Simulation summary

At the PBEsol ΔSCF on r2SCAN+rVV10 geometries level, a Bi atom (bonded to 3 C) of gaseous triphenylbismuth (BiPh3) (molecule in vacuo) (remark: its lab check passed, but lacked some of these elements) shows a core-level Bi 4f7/2 binding-energy shift (relative to Bi bonded to 3 C in gaseous BiMe3) of -0.27 eV.